Task: estimate the r2SCAN meta-GGA result for BaO₃ in #41.
Answer: direction-averaged hole mass m_h (harmonic mean) 2.426 m₀

Q: What does HSE06 hybrid DFT give for MnFeAl2 in P4/mmm (-1% biaxial strain in the (100) plane)?
A: The calculated band gap E_g is 0.00 eV.

Q: What does DFT (PBEsol) give for BaAg2Sn2 in I4/mmm?
A: The lattice parameter along the a axis is 4.783 angstrom, the c-axis lattice parameter is 11.37 angstrom, the mass density is 7.541 g/cm³, the mean NN distance is 2.955 angstrom, the minimum distance from Sn to its nearest neighbors is 2.775 angstrom and the longest Sn bond length in the first coordination shell is 2.867 angstrom.
When it is measured, a = 4.81, c = 11.35 Å (ThCr2Si2 type, X-ray diffraction) and the density is 7.47 g/cm³ (ThCr2Si2 type, X-ray density, X-ray diffraction).

Task: estimate the SevenNet-0 (machine-learned potential) result for Pt₃Pd₃GeSi₂ in #174.
Answer: Hill-averaged shear modulus G_H 23.56 GPa, Young's modulus E in the Hill approximation 67.57 GPa, c11 222.3 GPa, c12 174.1 GPa, c13 148.8 GPa and c33 178.5 GPa

Q: What does BEEF-vdW give for CoFe₂Si in #216 (fixed Fe₂CoGe cell)?
A: The density of electronic states g(E) within roughly 0.2 eV on either side of the Fermi level is 0.547 states/eV per atom, the average band velocity magnitude at E_F is 3.459 10⁵ m/s, the spin polarisation of the electronic states near the Fermi level is 10.26 % and the max. atomic spin moment m_s is 2.693 μB.

Q: What does DFT-LDA give for TiYN in #129 (remark: doubtful: it includes the strain energy of another functional's geometry)?
A: The heat of formation is -1.34 eV per atom.

Task: estimate the r2SCAN+D3(BJ) result for ordered AuBr₀.₅I₀.₅ in #113.
Answer: heat of formation -0.24 eV per atom

Q: What does r2SCAN meta-GGA give for AlYGe in #187?
A: The ab-plane electron-phonon resistivity at 300 K is 38.06 μΩ·cm, the phonon contribution to the c-axis resistivity at 300 K is 42.74 μΩ·cm, the dimensionless electron–phonon coupling λ_el-ph is 0.184 and the electron MFP at 300 K is 14.58 nm.